Calculated properties

ωB97M-V/SMD//B3LYP-D4 with 12 explicit outer waters and a learned potential's vibrations predicts that the aqueous conversion of [Fe(C6H5O2)(H2O)4]⁺ (octahedral, quintet, ligand bound by 1 phenolic O and 1 phenolic OH, protonated at coordinated phenolic O) to [Fe(C6H5O2)(H2O)5]⁺ (octahedral, quintet, ligand bound by 1 phenolic O, protonated at phenolic O) (balanced by liquid water; ligand, in any protonation state: catecholate) (remark: not checked against measurements; unsure by about 10 kJ/mol) has a ΔG° at 25 °C of 9.0 kJ mol⁻¹. r²SCAN+rVV10 predicts that the band of the Si-O stretch of OH bonded to Si (mixed with the motion of the slab's own bonds; the lower in wavenumber of 2 such; one mode per cell) at the reacting site before the step O-HfCl3* + H2O → O-HfCl2(OH)* + HCl (earlier: HfCl4 binds at O-H and loses Cl as HCl) on α-cristobalite SiO2(101) with a single-silanol density of 4.9 nm⁻² (lateral cell size 1.6 nm²) (remark: not checked against measurements) has an infrared band strength per cell for out-of-plane polarisation of 30 km/mol. RPBE//r²SCAN+rVV10 gives the reaction H2(g) + Cl* → H* + HCl(g) (exchange with a surface group; the molecule's H atom bonds to the surface group's Cl atom, and the rest of the molecule stays on the surface) at a surface Al atom on otherwise clean AlN(10-10) surface (H adsorbed on a neighbouring N atom, 1.23 nm² slab cell) (remark: not checked against measurements) a ΔE_ads before reaction (negative if bound) of -0.06 eV and a ΔE_rxn from the separated reactants to the separated products of 2.09 eV. transition-state theory on HSE06-D3(BJ)//r²SCAN+rVV10 predicts that the etch step (*Si)(*SiH)2Si(OH) + HF(g) → (*SiH)2SiF(OH) + *SiH (HF breaking the Si-Si back bond) on H-terminated Si(110) (one H per surface Si atom) (periodic slab with a lateral area of 1.25 nm²) (remark: r2SCAN+rVV10 missed its lab check on barriers) has a log10(r/s⁻¹) for barrier crossing per vacant site from the gas at 1 Torr and 25 °C of -24.5, a log10(r/s⁻¹) for barrier crossing per vacant site from the gas at 1 Torr and 250 °C of -12.5, a log10(r/s⁻¹) for barrier crossing per vacant site from the gas at 1 Torr and 600 °C of -6.1, a log base 10 of the per-second reaction rate constant of the adsorbed species at 25 °C of -21.5, a log base 10 of the per-second reaction rate constant of the adsorbed species at 250 °C of -6.9 and a log base 10 of the per-second reaction rate constant of the adsorbed species at 600 °C of 0.9. HSE06 ΔSCF on r²SCAN geometries gives the nearest metal to an H on metal at an O vacancy holding two H (charge +2) in amorphous Ga-Zn mixed oxide with a molar Ga-to-Zn ratio of 5:1 (remark: not checked against measurements; a learned potential made the glass) a Ga 2p ΔBE spread (1σ over the 8 selected sites that are Ga) of 0.25 eV. r²SCAN+rVV10 predicts that magnesium- and hafnium-codoped wurtzite AlN, with 8.33% and 8.33% of cation sites occupied, respectively (biaxially strained (-2%) (0001) film, single Al40Mg4Hf4N48 SQS, coherent polarization reversal through the layered hexagonal phase) (remark: not checked against measurements) has a barrier height for polarization switching of 476.8 meV per formula unit, a total energy change on polarization reversal with the dopant configuration frozen of 6.2 meV per formula unit and a ½ΔP on switching, c-axis component of 135.3 μC cm⁻². PW6B95-D3(BJ)//ωB97X-D3(BJ) gives the product complex for the gas-phase ligand-exchange reaction PtHF5 + AlH3 → PtH2F4 + AlH2F (S = 1) (remark: not checked against measurements; a species has a lower, rearranged form; strong spin-orbit coupling is left out) a 298 K enthalpy referenced to the isolated reactants of -843.2 kJ mol⁻¹. optB86b-vdW on r²SCAN geometries gives interstitial Ti in VN in P-6m2 (remark: not checked against measurements; it pushes an atom of V off its site) a dissolution energy of Ti, referenced to bulk Ti of 8.66 eV. rev-vdW-DF2 gives the band of the C-C stretch of CH bonded to two C and Rh (mixed with the skeletal bend at Rh bonded to two C and 9 Rh; the lower in wavenumber of 2 such; one mode per cell) at the reacting site before the step C5H5* + H* → CpH (earlier: CpH dissociates at a bond to H) on clean Rh(111) (lateral cell size 1.0 nm²) (remark: such values missed their lab check in r2SCAN+rVV10) a harmonic normal-mode frequency of 974 cm-1. r²SCAN+rVV10//rev-vdW-DF2 predicts that the reaction (CH3)2NNH2* → N(CH3)2* + NH2* on Mo(110) precovered with 2.3 (Cp) per nm² (1.75 nm² cell) (remark: the same calculation in rev-vdW-DF2 missed its lab check on clean surfaces' barriers) has an activation energy from the adsorbed reactant of 0.30 eV. PBEsol on HSE06 geometries gives a Va_In-W_In pair in InGaZnO4 in P2/m (Ga and Zn ordered in rows, charge -1, spin 1/2, on the In site with 6 O at a mean 2.19 Å and the In site with 6 O at a mean 2.19 Å, about C1 symmetry, nucleus: W with 6 O at 1.81 to 2.16 Å, part of the defect and with the most spin) (remark: sensitive to the k-mesh) an atomic spin population (Voronoi partitioning) of 0.643 electrons. r2SCAN gives Ge at the coincidence interface of Rh(111) with N-terminated TiN(111) (one solute atom per 1.00 nm², matched at 16:13 surface cells, rotated by 13.9°, TiN strained by -0.4% and -0.4%) (remark: not checked against measurements; an idealized interface, with no sites tried inside the TiN; the host has moments that may be an artifact) an E_seg,FS (solute, bulk Rh substitutional site to TiN fracture surface, negative if bound) of -0.59 eV. PBEsol on HSE06 geometries gives Tc on Mg's site in MgO in Fm-3m (charge 0, spin 1/2, about D4h symmetry, nucleus: Tc with 6 O at 2.15 to 2.21 Å, part of the defect and with the most spin) an atomic spin population (Voronoi partitioning) of 0.792 electrons. r2SCAN gives a Co_Ti center in Pb2ZrTiO6 in R3m an on-site magnetic moment of Co in the +1 charge state, integrated over the PAW sphere of 1.17 μ_B, an on-site magnetic moment of Co in the 0 charge state, integrated over the PAW sphere of 0.82 μ_B and an on-site magnetic moment of Co in the -2 charge state, integrated over the PAW sphere of 2.65 μ_B. HSE06 on r²SCAN+rVV10 geometries gives a bilayer of SnSSe (S-Sn-Se from the bottom) on SnSSe (Se-Sn-S from the bottom) in AcB AcB stacking (stacking listed bottom to top, anions in uppercase) (remark: not checked against measurements) an Ev relative to the top-surface vacuum level (maximum at k = 0.08 × ΓM from Γ) of -6.584 eV, a layer-projected weight of the valence band maximum (VBM) on layer 1 from the bottom of 50 %, a layer-projected weight of the valence band maximum (VBM) on layer 2 from the bottom of 50 %, a conduction band minimum at M relative to the top vacuum level of -4.927 eV, a proportion of the conduction-band-edge state localised in layer 1 from the bottom of 50 % and a proportion of the conduction-band-edge state localised in layer 2 from the bottom of 50 %. r²SCAN ΔSCF on r²SCAN+rVV10 geometries predicts that a C atom (in C11H19O2; bonded to O and 2 C; one of 2 alike) of reacted 2,2,6,6-tetramethyl-3,5-heptanedione (enol) (split into C11H19O2 (on Zr) and H (on O)) on surface-hydroxylated m-ZrO2(-111) (4.5 OH_br/nm²) (surface concentration Γ = 0.56 nm⁻²) (remark: not checked against measurements; other products may be lower; less sure, as electrons probably drifted into a level that the hole pulls down) has a core-level C 1s binding-energy shift (relative to C bonded to O and 2 C in gaseous Hthd, a mean over 2 such atoms) of -0.77 eV and a final-state (screening) part of the C 1s shift (relative to C bonded to O and 2 C in gaseous Hthd, a mean over 2 such atoms) of -1.27 eV.